Calculated properties

Crystal, System, Theory, Remark, Oxygen-17 quadrupolar coupling C_Q [MHz]
reduced-density amorphous InGaZnO4 (ρ = 5.24 g cm⁻³), "O atom (bonded to 2 In and 1 Ga; 3.81 Å from the defect) at an O vacancy holding one H (charge +1; as H on metal; the missing O was bonded to 1 In, 1 Ga and 1 Zn; nearest metals Ga at 1.5 Å, Zn at 2.4 Å, In at 3.3 Å, Zn at 3.4 Å and Zn at 3.4 Å)", LAK on r2SCAN geometries, such values missed their lab check; a learned potential made the glass, 5.08